We ran r2SCAN+SOC on a tantalum substitutional on niobium in L12 NbRu3 (1/8 substitution) and found that its density of states within about 0.4 eV of the Fermi energy is 1.056 states/eV per atom.
We ran SG4 on Cu2Sn in P4/nmm (remark: doubtful) and found that its density of states within about 0.4 eV of the Fermi energy is 0.320 states/eV per atom.
When the (110) surface of cubic TiRhAs in F-43m, No. 216 (10.3 Å thick layer) is calculated with N12-SX, the computed bandgap is 0.57 eV.
We ran r2SCAN+rVV10 on the (100) surface of tetragonal Mg4Rh3Cu in I4/mmm, No. 139 (10.9 Å thick layer) and found that its work function Φ is 4.24 eV.
When orthorhombic CdZn4S2Se3 in Imm2, No. 44 is calculated with optPBE-vdW, the computed minimum vertical band gap is 1.152 eV.
We ran r2SCAN meta-GGA on a neutral Ta-on-Mo antisite in Ta3Mo in I4/mmm (32-atom cell) and found that its average outward movement of the atoms coordinating the defect site is 0.037 Å and its largest displacement magnitude among host-lattice atoms is 0.040 Å.
When hexagonal Ca2Ni12P7 in P-6, No. 174 is calculated with GGA-PBEsol (remark: doubtful: the average over energy may be far from the value at the Fermi level itself, and can even change the other way), the density of states within about 0.4 eV of the Fermi energy is 0.546 states/eV per atom.
We ran r2SCAN meta-GGA on the (110) surface of tetragonal Y2HfN3 in I4/mmm, No. 139 (9.5 Å thick layer) and found that its computed bandgap is 0.00 eV.
When undoped Ga2S3 (Cc) is measured, the band gap is 3.2 eV. When a bismuth substitutional on sulfur (site 3 of 3) in hexagonal gallium(III) sulfide (1/18 substitution) is calculated with DD-RSH-CAM, the computed widest band gap in the vicinity of the Fermi level is 1.448 eV, the computed highest occupied to lowest unoccupied eigenvalue gap is 1.448 eV, the total magnetization of the cell is 1 μ_B and the largest local magnetic moment (spin contribution) is 0.304 μ_B.
When S substituting for N (next to 1 Nb, 1 Ta and 4 Ti) in Ti2TaNbN4 in I4/mmm (1 in 20) is calculated with r2SCAN+SOC (remark: doubtful: it includes the strain energy of another functional's geometry), the ΔE_sub is 2.33 eV.
When the (010) surface of orthorhombic ZrTaC2 in Pmmn, No. 59 (6.8 Å thick layer) is calculated with HSE06 hybrid DFT (remark: doubtful: it includes the strain energy of another functional's geometry), the specific surface energy is 1.60 J/m².
As measured, undoped Zn2SiO4 (willemite, R-3) has a band gap of 5.4 eV. When an arsenic substitutional on zinc in zinc silicate-II (1/8 substitution) is calculated with DD-RSH-CAM (remark: doubtful), the computed widest band gap in the vicinity of the Fermi level is 3.850 eV.
When the (110) surface of orthorhombic Mg4La2AuAg in Amm2, No. 38 (9.9 Å thick layer) is calculated with GGA-PBEsol, the specific surface energy is 1.17 J/m².
When rhombohedral SrCa2Zn2Ga2 in R-3m, No. 166 is calculated with PET-OMAD-S (machine-learned potential), the bulk elastic modulus is 31 GPa.
We ran r2SCAN meta-GGA on monoclinic ordered BaSn0.5Ge0.5 in P21/m, No. 11 and found that its density of states within about 0.4 eV of the Fermi energy is 0.454 states/eV per atom.
We ran PET-OMat-S (machine-learned potential) on orthorhombic TaNb3W5 in Imm2, No. 44 and found that its polycrystalline shear modulus in the Voigt-Reuss-Hill approximation is 76.47 GPa, its E_VRH is 206.9 GPa, its max. Γ phonon freq. (computed cell) is 229.9 1/cm, its alloy formation enthalpy from the I4/mmm parent compounds Nb4W5 and Ta4W5 is -0.350 meV per atom, its Poisson's ratio (Hill) is 0.353 and its polycrystalline P-wave velocity is 4.744 km/s.
When the neutral aluminum vacancy in hexagonal YCu3Al2 in P6/mmm, No. 191 (54-atom host supercell, chemical potentials taken from the elemental phases) is calculated with HSE06 hybrid DFT (remark: doubtful: it includes the strain energy of another functional's geometry), the defect formation energy is 1.70 eV.
When a copper substitutional on titanium in ilmenite magnesium titanate (1/14 substitution) is calculated with r2SCAN meta-GGA, the ΔE_sub is 10.25 eV.
When the (110) surface of cubic IrIn2 in Fm-3m, No. 225 (8.9 Å thick layer) is calculated with PET-OMat-S (machine-learned potential), the specific surface energy is 0.92 J/m².
When the (010) surface of monoclinic ZnSnPSb in Cc, No. 9 (8.4 Å thick layer) is calculated with HSE06 hybrid DFT, the specific surface energy is 0.58 J/m².
We ran HSE06 hybrid DFT on a zinc substitutional on copper (site 1 of 3) in rhombohedral MgCu9Sn2 in R-3m, No. 166 (3.7% Zn doping) and found that its density of states within about 0.4 eV of the Fermi energy is 0.266 states/eV per atom.
We ran optB88-vdW on the neutral boron vacancy (site 2 of 3) in trigonal InB3N4 in P3m1, No. 156 (32-atom simulation cell) and found that its computed widest band gap in the vicinity of the Fermi level is 0.737 eV and its computed highest occupied to lowest unoccupied eigenvalue gap is 0.000 eV.
We ran r2SCAN meta-GGA on monoclinic BaSnGe in P2/c, No. 13 and found that its formation energy per atom is -0.62 eV/atom.
We ran GGA-PBEsol on the (110) surface of tetragonal V8Ru in I4/mmm, No. 139 (18.8 Å thick layer) and found that its density of states within about 0.2 eV of the Fermi energy is 1.241 states/eV per atom.
We ran r2SCAN meta-GGA on the (10-11) surface of Ca4Pt3 in R-3m (8.3 Å film) and found that its specific surface energy is 0.90 J/m².
When the neutral tin vacancy (next to 3 Au and 3 Cu) in trigonal CoAu2CuSn4 in P3m1, No. 156 (32-atom host supercell, chemical potentials taken from the elemental phases) is calculated with GGA-PBEsol, the defect formation energy is 1.63 eV.
When Nb substituting for Al (site 3 of 3) in Al4CO4 in Cmc21 (6.25% Nb) is calculated with HISS, the computed highest occupied to lowest unoccupied eigenvalue gap is 2.463 eV and the total magnetization of the cell is 2 μ_B.
When a bismuth substitutional on tin in triclinic Sn2GeTe4 in P-1, No. 2 (1/10 substitution) is calculated with SOGGA (remark: doubtful: it includes the strain energy of another functional's geometry), the ΔE_sub is 0.20 eV.
When monoclinic Mg3Y3LuCo2 in Pm, No. 6 is calculated with OFR2 (remark: doubtful: it includes the strain energy of another functional's geometry), the formation energy per atom is -0.14 eV/atom.
We ran HSE06+D3(BJ) on a 2D sheet of monoclinic Ta2CrS5Se in Cm, No. 8 (1L nanosheet) and found that its computed bandgap is 0.00 eV.
We ran HISS+SOC on tetragonal Sc3Rh2Al in P4/mmm, No. 123 (remark: doubtful) and found that its density of states within about 0.2 eV of the Fermi energy is 0.254 states/eV per atom.
We ran r2SCAN meta-GGA on tetragonal Hf3TiIr2Al16 in I4mm, No. 107 and found that its density of states within about 0.4 eV of the Fermi energy is 0.365 states/eV per atom and its alloy formation enthalpy from the P4/mmm parent compounds Hf2IrAl8 and Ti2IrAl8 is 2.028 meV per atom.